| Formula | Method | Memory window width [V] | log10 retention time (s) | log10 of the erase time in seconds |
|---|---|---|---|---|
| Sc–V$_{O}$ pair (threefold O site) in 4-nm-thick HfO$_{2}$ on 3.45-nm-thick SiO$_{2}$ | HSE06 defect levels and relaxation energies in a Poisson and trap-rate device model | 4.03 | 6.76 | -1.54 |